{"formula": "ordered Hf0.5Ti0.5S2", "case": "isolated sheet, on the lattice of HfTiSe4", "xc": "r2SCAN meta-GGA", "mean distance to the closest neighbouring atom [Å]": 2.492, "thickness excluding van der Waals radii [Å]": 2.747, "mean bond length between the S site and its 3 nearest neighbours [Å]": 2.521}
{"formula": "Pd3Ni5", "sg": "P2/m, No. 10", "case": "+2.25% shear strain between [100] and [010]", "xc": "DFT (PBEsol)", "mean distance to the closest neighbouring atom [Å]": 2.506, "smallest first-neighbour distance of nickel [Å]": 2.480, "maximum distance from Ni to its first-shell neighbors [Å]": 2.724}
{"formula": "RuSe2", "sg": "Pnnm", "case": "on the lattice of FeSe2", "xc": "DFT (PBEsol)", "mean distance to the closest neighbouring atom [Å]": 2.341, "mean bond length between the Ru site and its 6 nearest neighbours [Å]": 2.357}
{"formula": "Pb3ZrTi2O9", "sg": "Pmm2, No. 25", "case": "+1.6% biaxial strain in the (001) plane, other dimensions held", "xc": "DFT (PBE)", "mean distance to the closest neighbouring atom [Å]": 2.026, "smallest first-neighbour distance of oxygen [Å]": 1.731, "maximum distance from O to its first-shell neighbors [Å]": 2.156}
{"formula": "ordered TiSe0.25S1.75", "case": "isolated sheet, +1.5% uniaxial strain along a shortest lattice vector, other dimensions held", "xc": "DFT (PBEsol)", "remark": "doubtful: the cells may differ in a second way, such as a distortion that only some of them made, so their differences needn't come from the stated change", "mean distance to the closest neighbouring atom [Å]": 2.381, "smallest first-neighbour distance of selenium [Å]": 2.476, "maximum distance from Se to its first-shell neighbors [Å]": 2.596}
{"formula": "Ir2PtNiSi4", "sg": "Pm, No. 6", "case": "-2.4% biaxial strain in the (100) plane, other dimensions held", "xc": "DFT (PBE)", "mean distance to the closest neighbouring atom [Å]": 2.363, "smallest first-neighbour distance of iridium [Å]": 2.355, "maximum distance from Ir to its first-shell neighbors [Å]": 2.896}
{"formula": "AlSb", "sg": "F-43m, No. 216", "case": "on the lattice of GaSb", "xc": "DFT (PBEsol)", "mean distance to the closest neighbouring atom [Å]": 2.646, "mean bond length between the Al site and its 4 nearest neighbours [Å]": 2.646}
{"formula": "ordered Ge0.5Si0.5O2", "sg": "P21, No. 4", "case": "on the lattice of SnSiO4", "xc": "DFT (PBEsol)", "mean distance to the closest neighbouring atom [Å]": 1.644}
{"formula": "CsCrP2Te7", "sg": "C2", "case": "+2% uniaxial strain along [100], other dimensions held", "xc": "DFT (PBE)", "mean distance to the closest neighbouring atom [Å]": 2.678, "smallest first-neighbour distance of chromium [Å]": 2.682, "maximum distance from Cr to its first-shell neighbors [Å]": 2.765}
{"formula": "GeSc2Se2Te2", "case": "isolated sheet", "xc": "rev-vdW-DF2", "mean distance to the closest neighbouring atom [Å]": 2.719, "thickness excluding van der Waals radii [Å]": 10.85, "lattice parameter along the a axis [Å]": 3.964, "mean bond length between the Sc site and its 6 nearest neighbours [Å]": 2.823}
{"formula": "MoTe2", "case": "isolated sheet, +3.6% biaxial strain in its plane", "xc": "DFT (PBEsol)", "mean distance to the closest neighbouring atom [Å]": 2.730, "thickness excluding van der Waals radii [Å]": 3.519, "smallest first-neighbour distance of tellurium [Å]": 2.730, "maximum distance from Te to its first-shell neighbors [Å]": 2.730}
{"formula": "PtGeNi2Si4", "sg": "Pm", "case": "on the lattice of PtPdNi2Si4", "xc": "DFT (PBE)", "mean distance to the closest neighbouring atom [Å]": 2.343, "mean bond length between the Ge site and its 10 nearest neighbours [Å]": 2.691}
{"formula": "MnP-type PdSi", "sg": "Pnma, No. 62", "case": "+4.5% biaxial strain in the (010) plane, other dimensions held", "xc": "DFT (PBEsol)", "mean distance to the closest neighbouring atom [Å]": 2.489, "smallest first-neighbour distance of palladium [Å]": 2.489, "maximum distance from Pd to its first-shell neighbors [Å]": 3.018}
{"formula": "ordered Cd0.5Zn0.5S0.75Se0.25", "sg": "P3m1, No. 156", "case": "+3% biaxial strain in the (0001) plane, other dimensions held", "xc": "DFT (PBEsol)", "mean distance to the closest neighbouring atom [Å]": 2.442, "smallest first-neighbour distance of zinc [Å]": 2.345, "maximum distance from Zn to its first-shell neighbors [Å]": 2.460}
{"formula": "ZnSe2", "sg": "Pa-3", "case": "on the lattice of CdSe2", "xc": "DFT (PBEsol)", "mean distance to the closest neighbouring atom [Å]": 2.537, "mean bond length between the Zn site and its 6 nearest neighbours [Å]": 2.790}
{"formula": "Ag3Au3Sn2", "sg": "Pm", "case": "on the lattice of Ag3Cu3Sn2", "xc": "DFT (PBEsol)", "mean distance to the closest neighbouring atom [Å]": 2.776, "mean bond length between the Au site and its 12 nearest neighbours [Å]": 2.835}
{"formula": "BaSrCaMgSi2O8", "sg": "P3m1, No. 156", "case": "+3% uniaxial strain along [0001], other dimensions held", "xc": "DFT (PBE)", "mean distance to the closest neighbouring atom [Å]": 1.871, "smallest first-neighbour distance of silicon [Å]": 1.622, "maximum distance from Si to its first-shell neighbors [Å]": 1.661}
{"formula": "YS", "sg": "Fm-3m, No. 225", "case": "on the lattice of LaS", "xc": "DFT (PBEsol)", "mean distance to the closest neighbouring atom [Å]": 2.902, "mean bond length between the Y site and its 6 nearest neighbours [Å]": 2.902}
{"formula": "BaAl2HfO6", "sg": "P4/mmm", "case": "on the lattice of SrAl2HfO6", "xc": "r2SCAN meta-GGA", "mean distance to the closest neighbouring atom [Å]": 1.966, "mean bond length between the Ba site and its 12 nearest neighbours [Å]": 2.736}
{"formula": "Fe3Pt2Pd3Ag4", "sg": "P2/m, No. 10", "case": "on the lattice of Fe3Pt2Pd3Ni4", "xc": "DFT (PBEsol)", "mean distance to the closest neighbouring atom [Å]": 2.584, "mean bond length between the Ag site and its 12 nearest neighbours [Å]": 2.620}
{"formula": "Y2Sc4InN7", "sg": "I4mm", "case": "+1.5% shear strain between [100] and [001]", "xc": "DFT (PBEsol)", "mean distance to the closest neighbouring atom [Å]": 2.220, "smallest first-neighbour distance of scandium [Å]": 2.138, "maximum distance from Sc to its first-shell neighbors [Å]": 2.447}
{"formula": "ordered Mg0.75Cd0.25O", "sg": "Pm-3m, No. 221", "case": "+2% biaxial strain in the (001) plane, other dimensions held", "xc": "DFT (PBEsol)", "mean distance to the closest neighbouring atom [Å]": 2.198, "smallest first-neighbour distance of cadmium [Å]": 2.198, "maximum distance from Cd to its first-shell neighbors [Å]": 2.242}
{"formula": "Tl3AsSe3", "sg": "R3m, No. 160", "case": "+0.75% shear strain between [1-100] and [11-20]", "xc": "DFT (PBEsol)", "mean distance to the closest neighbouring atom [Å]": 2.718, "smallest first-neighbour distance of arsenic [Å]": 2.415, "maximum distance from As to its first-shell neighbors [Å]": 2.416}
{"formula": "ordered Hf0.5Ti0.5Ge", "sg": "Pmma, No. 51", "case": "-3.6% uniaxial strain along [001], other dimensions held", "xc": "DFT (PBEsol)", "mean distance to the closest neighbouring atom [Å]": 2.675, "smallest first-neighbour distance of titanium [Å]": 2.675, "maximum distance from Ti to its first-shell neighbors [Å]": 2.990}
{"formula": "ordered Cd0.5Hg0.5Se", "sg": "P-4m2, No. 115", "case": "-4.5% biaxial strain in the (001) plane, other dimensions held", "xc": "DFT (PBE)", "mean distance to the closest neighbouring atom [Å]": 2.614, "smallest first-neighbour distance of selenium [Å]": 2.608, "maximum distance from Se to its first-shell neighbors [Å]": 2.632}
{"formula": "ordered AlP0.25As0.75", "sg": "Pmm2, No. 25", "case": "+2.25% biaxial strain in the (001) plane, other dimensions held", "xc": "r2SCAN meta-GGA", "mean distance to the closest neighbouring atom [Å]": 2.452, "smallest first-neighbour distance of aluminum [Å]": 2.415, "maximum distance from Al to its first-shell neighbors [Å]": 2.502}
{"formula": "YGaGe", "sg": "P-62m, No. 189", "case": "on the lattice of YGaPb", "xc": "DFT (PBEsol)", "mean distance to the closest neighbouring atom [Å]": 2.807, "mean bond length between the Ge site and its 4 nearest neighbours [Å]": 2.910}
{"formula": "MgCoNi2C", "sg": "P4/mmm, No. 123", "case": "+3% shear strain between [100] and [001]", "xc": "DFT (PBEsol)", "mean distance to the closest neighbouring atom [Å]": 2.014, "smallest first-neighbour distance of carbon [Å]": 1.838, "maximum distance from C to its first-shell neighbors [Å]": 1.896}
{"formula": "Ba3BPO3", "sg": "P63/mmc, No. 194", "case": "+2% biaxial strain in the (0001) plane, other dimensions held", "xc": "DFT (PBEsol)", "mean distance to the closest neighbouring atom [Å]": 2.144, "smallest first-neighbour distance of barium [Å]": 2.711, "maximum distance from Ba to its first-shell neighbors [Å]": 2.797}
{"formula": "LaBiAl2O6", "sg": "P4/mmm, No. 123", "case": "on the lattice of LaYAl2O6", "xc": "r2SCAN meta-GGA", "mean distance to the closest neighbouring atom [Å]": 2.018, "mean bond length between the Bi site and its 12 nearest neighbours [Å]": 2.638}
{"formula": "Ti2NbCN2", "sg": "Amm2, No. 38", "case": "+1% biaxial strain in the (100) plane, other dimensions held", "xc": "r2SCAN meta-GGA", "mean distance to the closest neighbouring atom [Å]": 2.153, "smallest first-neighbour distance of carbon [Å]": 2.150, "maximum distance from C to its first-shell neighbors [Å]": 2.197}
{"formula": "CdIn2SnO6", "sg": "P-6m2, No. 187", "case": "on the lattice of CdIn2GeO6", "xc": "DFT (PBE)", "mean distance to the closest neighbouring atom [Å]": 2.073, "mean bond length between the Sn site and its 5 nearest neighbours [Å]": 2.022}